HSE06@PBE run on alpha-sodium hydroxide, (001) plane strained biaxially by +4.5%, remaining dimensions unchanged finished: computed smallest direct gap = 4.493 eV
GW (G0W0 from PBE) run on Zr3TiO8 (zirconium titanium oxide) in I-42m, (110) biaxial strain, ε = +2% finished: computed smallest direct gap = 5.206 eV
PBEsol+D3 run on MgCd2Te3 (magnesium cadmium telluride) in P3m1, (0001) biaxial strain, ε = +1% finished: computed smallest direct gap = 0.993 eV
AM05 run on Y2ScInN4 (yttrium scandium indium nitride) in I-4m2 finished: computed smallest direct gap = 0.774 eV
DFT-PBE run on In2Ge2O7 in Fd-3m, at 6 GPa finished: computed smallest direct gap = 1.684 eV [experimental value: In2Ge2O7 (C2/m) at ambient pressure: band gap = 4.43 eV]
PBE0 run on InGa2As3 (indium gallium arsenide) in P3m1, (10-10) biaxial strain, ε = +1.6% (remark: doubtful: the step to a band edge, which was taken from another method's bands, may not hold here) finished: computed smallest direct gap = 0.983 eV
r2SCAN+D3(BJ) run on CdHgZn2S4 (cadmium mercury zinc sulfide) in P3m1, external pressure of 6 GPa finished: computed smallest direct gap = 1.254 eV
DFT-HSE06 run on LuScSi2O7 in C2 finished: computed smallest direct gap = 6.605 eV
DFT-HSE06 run on TiO2 in Pa-3, on the lattice of SnO2 finished: computed smallest direct gap = 2.777 eV [experimental value: unstrained TiO2 (anatase, I41/amd): smallest direct gap = 3.5 eV]
DFT-HSE06 run on In2GaAs3 (indium gallium arsenide) in I-4m2, (001) biaxial strain, ε = -0.8% finished: computed smallest direct gap = 0.368 eV
DFT-PBEsol run on CdZnSi2O6 in R3, +3% [1-100] uniaxial strain finished: computed smallest direct gap = 3.019 eV
GLLB-SC run on In2TeSe, 2D sheet finished: computed smallest direct gap = 2.104 eV